Calculated properties

Ag2CuSn (P-6m2) was studied in PBEsol+D3+SOC (remark: doubtful), where its N(E) within ~0.2 eV of E_F equals 0.339 states/eV per atom. Within r2SCAN, RbSrCrO3 (#64) is found to have a net magnetic moment μ of 0.0 Bohr magnetons per atom.